{"formula": "ordered In0.5Al0.5S", "sg": "C2/c, no. 15", "xc": "LDA", "enthalpy of formation [eV per atom]": -0.9}
{"formula": "BrI5P3Rh3", "sg": "P31m, no. 157", "xc": "PET-MAD-S 1.6+D3(BJ) (machine-learned potential)", "enthalpy of formation [eV per atom]": -0.5}
{"formula": "BeMg3Se4", "sg": "I-42m", "xc": "vdW-DF3-opt2", "enthalpy of formation [eV per atom]": -1.1}
{"formula": "Zr-Sc-Bi compound ZrSc7Bi4", "sg": "I-42m, no. 121", "xc": "r²SCAN", "enthalpy of formation [eV per atom]": -0.6}
{"formula": "B3CZr4", "sg": "P2/m, no. 10", "xc": "r²SCAN", "enthalpy of formation [eV per atom]": -0.6}
{"formula": "Ta3W4Ti", "sg": "Pmm2", "xc": "r²SCAN", "enthalpy of formation [eV per atom]": 0.1}
{"formula": "strontium barium zinc nitride (SrBaZnN2)", "sg": "I4mm, no. 107", "xc": "PBEsol+D3(BJ)", "remark": "doubtful: it includes the strain energy of another functional's geometry", "enthalpy of formation [eV per atom]": -0.6}
{"formula": "F5K2P", "sg": "I4mm, no. 107", "xc": "PBEsol", "enthalpy of formation [eV per atom]": -2.5}
{"formula": "Mg-La-Cu-Zn compound MgLaCu2Zn2", "sg": "P-3m1, no. 164", "xc": "HSE06", "enthalpy of formation [eV per atom]": -0.2}
{"formula": "cadmium hafnium nitride (CdHfN2)", "sg": "I4_1/amd, no. 141", "xc": "r2SCAN+rVV10", "enthalpy of formation [eV per atom]": -1.0}
{"formula": "potassium sulfide (KS8)", "sg": "I4/mmm, no. 139", "xc": "r2SCAN+D4", "enthalpy of formation [eV per atom]": -0.2}
{"formula": "KLaSeTe", "sg": "R3m", "xc": "LDA", "enthalpy of formation [eV per atom]": -1.6}